| Formula | Symmetry | Case | Functional | Remark | Result |
|---|---|---|---|---|---|
| amorphous In-Ga mixed oxide with a molar In-to-Ga ratio of 1:2 | - | Ga atom (bonded to 5 O; 3.90 Å from the defect) at interstitial H (charge -1; as H on metal; nearest metals In at 1.8 Å, Ga at 1.9 Å, Ga at 2.6 Å, In at 2.7 Å and Ga at 3.2 Å) | r2SCAN | such values missed their lab check; a learned potential made the glass; usually not the lowest form at this charge | quadrupole coupling C_Q of ⁷¹Ga -23.8 MHz; field-gradient asymmetry η 0.89 |
| the reaction SiH2CH3* → CH3* + SiH2* on Si/Ti-terminated C54-TiSi2(131) (axes a < b < c) | - | - | RPBE//rev-vdW-DF2 | not checked against measurements | reaction energy (each species adsorbed separately) 0.27 eV |
| Mo2C | Pbcn | Sb on C's site | optB86b-vdW on r2SCAN geometries | not checked against measurements | solution energy (against bulk Sb and diamond) 7.09 eV |
| solid Cr(CH2tBu)4 (CH2tBu has SMILES CC(C)(C)[CH2-]) | - | molecular crystal, space group Pbca, 8 formula units per primitive cell, an ordered model of a disordered crystal | rev-vdW-DF2 | - | mean Cr-C bond length 1.999 Å; shortest intermolecular H-H contact 2.19 Å; shortest intermolecular C-H contact 2.94 Å; shortest intermolecular C-C contact 3.73 Å |